Computed values

triclinic WNb11RhBi3O36 (P1) by DFT (r2SCAN) (remark: the magnetic order is undecided) -> site magnetic moment (max.) 2.14 Bohr magnetons, magnetization 0.05 T, lowest energy among non-FM spin configurations, referenced to FM 0.0 meV per magnetic atom
CsPb26Se26F (R3m) by HSEsol -> calculated band gap 0.86 eV
monoclinic Se8S (C2), (110) face by r²SCAN+rVV10 -> E_surf 0.18 J/m^2
triclinic GaMg11Se8S4 (P1) by HSEsol -> calculated band gap 1.72 eV
orthorhombic RhAsSe (Pna2_1) by hybrid DFT (HSE06) -> calculated band gap 1.37 eV
Dy3Ni7B2 (P63/mmc) by DFT (r2SCAN) -> G 75 GPa, modulus of elasticity 193 GPa
tetragonal barium strontium indium oxide Ba3SrIn4O10 (P4_2/mmc) by DFT (r2SCAN) -> G 46 GPa, modulus of elasticity 120 GPa
hexagonal HfNi3 intermetallic (P6_3/mmc) by DFT (r2SCAN) -> current spin polarization P (majority minus minority) 0.00 %, lowest plasma frequency ω_p along any direction 2.17 eV, maximum directional plasma frequency ω_p,max 2.95 eV, resistivity scaling figure of merit ρ_0 × λ 33.8 10⁻¹⁶ Ω m², ρλ along the best axis 19.7 10⁻¹⁶ Ω m², resistivity times electron mean free path along the axis where the product is largest 52.8 10⁻¹⁶ Ω m²